Calculated properties

SnO2 (P42/mnm) with Mo on 3.12% of the Sn sites (8.6×10²⁰ cm⁻³) (periodic array of neutral dopants, at the undoped r2SCAN lattice, site symmetry mmm) was studied in r2SCAN (remark: not checked against measurements), where its average bond length around Mo equals 2.031 Å, its smallest interatomic separation between Mo and its nearest neighbors (NN) equals 2.005 Å, its d_max(Mo–NN) equals 2.044 Å, its off-centre displacement of molybdenum equals 0.00 Å, its spin magnetic moment per dopant atom equals 1.93 μB and its ⟨dNN⟩ of the replaced atom in the pure host equals 2.064 Å.
Within r2SCAN, SnO2 (P42/mnm) doped on the Sn site at an atomic ratio Mo/(Mo+Sn) of 6.25% (1.7×10²¹ cm⁻³) (periodic array of neutral dopants, at the undoped r2SCAN lattice, site symmetry mmm) (remark: not checked against measurements) is found to have an average bond length around Mo of 2.035 Å, a smallest interatomic separation between Mo and its nearest neighbors (NN) of 2.008 Å, a d_max(Mo–NN) of 2.048 Å, an off-centre displacement of molybdenum of 0.00 Å, a spin magnetic moment per dopant atom of 1.98 μB and a ⟨dNN⟩ of the replaced atom in the pure host of 2.064 Å.